ordered Ta0.5Nb0.5S2 (P-6m2, hexagonal) / rVV10 / cell volume per atom: 19.8 Å3/atom
ordered Na1.5Li0.5ZnS2 (Imm2, orthorhombic), +2.4% strain along the [100] axis, no transverse cell relaxation / DFT (PBE) / electron effective mass: 0.23 mₑ
CoAuSn8 (C222) / DFT (PBE) / ΔHf: -0.02 eV per atom
Ga2InN3 (P-3m1) / DFT (PBEsol) / calculated bandgap energy: 0.21 eV